Simulation summary

Compound & Space group & Case & Theory & Remark & Result \\
\hline
hexagonal intermetallic LaPtPdIn & P-6m2 & (11-20) slab, 11.5 Å film & r2SCAN+SOC & doubtful: it includes the strain energy of another functional's geometry & surface energy σ 1.12 J/m^2 \\
trigonal yttrium scandium copper oxide YScCu₂O₄ & P-3m1 & (11-20) slab, 8.4 Å film & HSE & - & nearest-neighbor distance averaged over all atoms 1.894 Å; height difference between the highest and lowest nuclei in the film 6.830 Å; shortest interatomic distance d_min 1.810 Å \\
monoclinic BaO₄Te & P2₁/c & P_O (site 2 of 4), 1 in 32 & HSE & - & ⟨d⟩ from the doped site to its 2 NNs 2.460 Å; lattice volume change on a per-atom basis 2.083 % \\
Mg2AgInSe4 & I-42m & Si substituting for In, 1 in 5 & DFT-LDA & doubtful: it includes the strain energy of another functional's geometry & substitution energy 1.57 eV \\
monoclinic tungsten molybdenum vanadium selenide WMoVSe₆ & Cm & ultrathin sheet, 1 layer & PBEsol+DMFT & - & calculated E_g 0.00 eV \\
rhombohedral lead cadmium tin telluride Pb₂CdSnTe₄ & R3m & (11-20) slab, 4.5 Å film & HSE & - & calculated E_g 1.62 eV \\
Sc3PtAu2In3 & P31m & Zn substituting for In, 1 in 9 & MS-PBEl & - & density of states N(E) averaged over approximately E_F ± 0.4 eV 0.488 states/eV per atom \\
tetragonal intermetallic Ti₂ZrCoRh₂ & I4mm & - & HSE & doubtful & highest spin moment of any atom 1.752 Bohr magnetons \\
tetragonal cesium silver bromide Cs₅AgBr₄ & I4/mmm & (1 1 0) slab, 7.2 Å film & GGA-PBEsol & - & ionization potential 3.68 eV \\
Mg4Pd5Au & P4/mmm & (110) surface, 6.8 Å film & HSE & - & calculated E_g 0.00 eV \\
RuCrO4 & Cmmm & - & r²SCAN & - & formation enthalpy -1.65 eV per atom \\
tetragonal copper manganese oxide Cu₆MnO₈ & I4/mmm & Li_Cu, 1 in 12 & r2SCAN+rVV10 & doubtful: it includes the strain energy of another functional's geometry & substitution energy -1.86 eV \\
tetragonal niobium tungsten molybdenum silicide NbWMo₂Si₈ & I4/mmm & neutral Va_Si (next to 1 Mo, 2 Nb, 5 Si and 2 W), 24-atom cell, from the pure elements & r²SCAN & - & formation energy 2.96 eV \\
trigonal BaO₆PtTe & P312 & (11-20) slab, 5.3 Å film & HISS & doubtful: the cells may differ in a second way, such as a distortion that only some of them made, so their differences needn't come from the stated change & calculated E_g 2.41 eV \\
InGa4Al2P7 & R3m & neutral P vacancy (site 1 of 7), 42-atom cell & DFT-LDA & doubtful & total spin moment m_s of the cell 0.249 Bohr magnetons; highest spin moment of any atom 0.052 Bohr magnetons \\
monoclinic intermetallic RuCo₂CuAl₄ & C2/m & Mn_Co, 1 in 8 & HSE & - & density of states N(E) averaged over approximately E_F ± 0.4 eV 0.220 states/eV per atom \\